PBEsol on HSE06 geometries gives an aluminum interstitial defect (Alᵢ) in Si (charge +2, spin 1/2, about Td symmetry, nucleus: Si with 4 Si at 2.35 to 2.36 Å, 4.73 Å from the atom with the most spin, mean of 4 alike) (remark: another electronic state than HSE06's; not a gapped ground state in this method; the isotropic part lacks core polarization) an isotropic part of the ²⁹Si hyperfine tensor of 0.17 MHz and an anisotropic part b of the silicon-29 hyperfine interaction (where A∥ = a + 2b) of 0.00 MHz.
DFT-HSE06 gives a silicon vacancy neighboring an oxygen substitutional on carbon (V_{Si}–O_{C}) in 3C-SiC (3C polytype, charge -1, spin 1/2, about Cs symmetry, nucleus: Si with 4 C at 1.83 to 1.91 Å, 1.83 Å from the atom with the most spin, mean of 2 alike) (remark: the isotropic part lacks core polarization) an isotropic part of the ²⁹Si hyperfine tensor of 30.4 MHz and an anisotropic part b of the silicon-29 hyperfine interaction (where A∥ = a + 2b) of 0.98 MHz.
r2SCAN on HSE06 geometries predicts that a carbon substitutional on oxygen neighboring a carbon substitutional on oxygen (C_{O}–C_{O}) in alpha-quartz SiO₂ (P3₂21) (charge -1, spin 1/2, about C1 symmetry, nucleus: Si with 3 O at 1.62 to 1.64 Å and 1 C at 1.80 Å, 1.8 Å from the atom with the most spin) (remark: the isotropic part lacks core polarization) has an isotropic part of the ²⁹Si hyperfine tensor of 13.8 MHz and an anisotropic part b of the silicon-29 hyperfine interaction (where A∥ = a + 2b) of -2.34 MHz.
DFT-HSE06 gives a nitrogen vacancy (V_{N}) in β-Si₃N₄ (charge -2, spin 1/2, on the N site with 3 Si at a mean 1.74 Å, about Cs symmetry, nucleus: Si with 3 N at 1.79 to 1.82 Å and 1 Si at 2.47 Å, 2.47 Å from the atom with the most spin, mean of 2 alike) (remark: the isotropic part lacks core polarization) an isotropic part of the ²⁹Si hyperfine tensor of -82.3 MHz and an anisotropic part b of the silicon-29 hyperfine interaction (where A∥ = a + 2b) of -15.8 MHz.